Calculated properties

r2SCAN run on MgAuAl4 in C2/m finished: mean Au-site bond distance (CN = 12) = 2.875 Å